{"compound": "Heusler AlCo2Nb", "system": "pressurized to 8 GPa", "method": "GAM", "calculated band-gap energy [eV]": 0.00}
{"compound": "Ti2CN", "space_group": "P-3m1, trigonal", "system": "ordered, space group P-3m1, 33% unlike pairs", "method": "WC", "density of electronic states g(E) within roughly 0.4 eV on either side of the Fermi level [states/eV per atom]": 0.330}